When Mg3S2Se (space group Immm) is calculated with HSE06, the heat of formation is -1.5 eV atom⁻¹.